When Lu₂OSeF₂ (space group R3̄m) (under biaxial strain of -1% in the (112̄0) plane) is calculated with r²SCAN (remark: without LO-TO splitting), the highest Γ-point phonon frequency is 554 cm-1. When RbLaSe₂ (space group P3̄m1) is calculated with GGA-PBEsol, the Debye temperature from elastic wave velocities is 194.7 K. We ran HSE on B5P3AsSb (space group R3m) and found that its enthalpy of formation is -0.2 eV per atom. When AuGaTe2 (space group I-42d) is calculated with HSE, the theoretical band gap is 0.3 eV. When HgZn3SeTe3 (space group R3m) (at 2 GPa) is calculated with GGA-PBEsol, the V/N is 27 Å^3/atom. We ran PET-OMat-S (machine-learned potential) on CoIr₅Ni₃ (space group P31m) and found that its G_Hill is 140.0 GPa, its Hill-averaged Young's modulus is 354.5 GPa, its largest normal-mode wavenumber at the simulation cell's Brillouin-zone center is 250.5 cm-1, its ΔE_mix vs. P3̄m1 Ir₂Ni and P3̄m1 Co₂Ni is 13.19 meV atom⁻¹, its VRH Poisson's ratio is 0.266 and its isotropic aggregate VP is 5.100 km s⁻¹. We ran r²SCAN on Ba₃HfTi₂P₆ (space group C2/m) and found that its avg. distance from Ti to its 6 NNs is 2.597 Å and its avg. distance from Hf to its 6 NNs is 2.658 Å. We ran rVV10 on CuSnS₃ (space group R3̄) and found that its V/N is 22 Å^3/atom. We ran GGA-PBEsol on Mg₂AgInSe₄ (space group I4̄2m) (at a pressure of 2 GPa) (remark: doubtful) and found that its low-frequency dielectric constant is 9. We ran GGA-PBEsol on ordered In₀.₂₅Ga₀.₅Al₀.₂₅Sb (space group P4̄2m) (under biaxial strain of -1% in the (001) plane) and found that its lowest Γ-point phonon frequency excluding acoustic modes (imaginary reported as negative) is 39.11 cm-1. We ran GGA-PBEsol on RbHS (space group P21/m) (+1.5% biaxial strain in the (010) plane, other dimensions held) and found that its low-frequency dielectric constant is 8. We ran GGA-PBEsol on LaZnGa₃ (space group I4mm) and found that its lowest Γ-point phonon frequency excluding acoustic modes (imaginary reported as negative) is 51.85 cm-1, its ab-plane electron-phonon resistivity at 300 K is 17.48 μΩ·cm, its ρph(300 K) along c is 38.31 μΩ·cm, its electron-phonon coupling strength λ is 0.302 and its electron mean free path λ (300 K) is 11.14 nm. We ran GGA-PBEsol on Nb₂InC MAX phase (space group P6₃/mmc) and found that its enthalpy of formation is -0.5 eV per atom. We ran DFT-LDA on SrOBr (space group C2/m) (remark: doubtful) and found that its hole effective mass (harmonic mean over directions) is 1.871 m_0. When MgLa2HfO6 (space group C2/m) is calculated with r²SCAN+D3(BJ)-ATM, the lowest Γ-point phonon frequency excluding acoustic modes (imaginary reported as negative) is 88.48 cm-1, the relative permittivity εr (electronic contribution, averaged over directions) is 4.386 and the directionally averaged long-wavelength refractive index is 2.094. When KIn₄ (space group I4/mmm) is calculated with BEEF-vdW, the V/N is 33 Å^3/atom.